Calculated properties

r2SCAN+rVV10 gives a (11-20)-oriented MnK6S4 surface (space group P63mc) (K termination above KS) a local magnetic moment of the topmost Mn atoms of 4.20 μ_B.
r2SCAN+U predicts that the (001) surface of BaCr2(P2O7)2 (space group P-1) (ending in O over PO) has a local magnetic moment of the topmost Cr atoms of 2.39 μ_B.
r2SCAN gives a (11-1)-oriented CoBaN3 surface (space group C2/m) (N termination above N and N) a local magnetic moment of the topmost Co atoms of 0.99 μ_B.
r2SCAN predicts that a (010)-oriented cementite-type Cr3C surface (Cr termination above CrC) has a local magnetic moment of the topmost Cr atoms of 3.05 μ_B.
r2SCAN gives a (111)-oriented ReCaBa2O6 surface (space group P-1) (a half-occupied layer of Ca termination above Ba) a local magnetic moment of the topmost Re atoms of 0.35 μ_B.
r2SCAN+U predicts that the (310) surface of Mg4VO5 (space group I4/m) (ending in Mg4VO5 over Mg4VO5) has a local magnetic moment of the topmost V atoms of 2.23 μ_B.
r2SCAN gives a (001)-oriented paramontroseite VO2 surface (space group Pnma) (O termination above O and V) a local magnetic moment of the topmost V atoms of 0.72 μ_B.
r2SCAN gives a (51-1)-oriented Fe10Si surface (space group C2/m) (Fe10Si termination above Fe10Si) a local magnetic moment of the topmost Fe atoms of 2.88 μ_B.
r2SCAN+U+rVV10 gives a (100)-oriented CrRbI3 surface (space group C2/c) (I termination above Rb) a local magnetic moment of the topmost Cr atoms of 3.73 μ_B.
r2SCAN+rVV10 predicts that the (001) surface of Rb3Cu2Cl7 (space group Ccce) (ending in 2 Cl over Rb3Cu2Cl3) has a local magnetic moment of the topmost Cu atoms of 0.51 μ_B.
r2SCAN gives a (10-1)-oriented V2S3 surface (space group P21/m) (S termination above S and V) a local magnetic moment of the topmost V atoms of 1.42 μ_B.
r2SCAN gives the (0001) surface of InRu2O6 (space group P-3m1) (ending in In over 3 O) a local magnetic moment of the topmost Ru atoms of 0.74 μ_B.
r2SCAN gives a (111)-oriented L21 InMnPd2 surface (a half-occupied layer of Mn termination above Pd) a local magnetic moment of the topmost Mn atoms of 4.30 μ_B.
r2SCAN+U predicts that a (11-20)-oriented VMgLa2O6 surface (space group R-3) (O termination above O and O) has a local magnetic moment of the topmost V atoms of 0.73 μ_B.
r2SCAN+U predicts that a (001)-oriented NiP2O6 surface (space group C2/c) (a half-occupied layer of O termination above a half-occupied layer of Ni, P, O, a half-occupied layer of O and O) has a local magnetic moment of the topmost Ni atoms of 1.63 μ_B.
r2SCAN gives the (201) surface of U2Co2In (space group P4/mbm) (ending in Co over U) a local magnetic moment of the topmost Co atoms of 0.66 μ_B and a local magnetic moment of the topmost U atoms of 2.39 μ_B.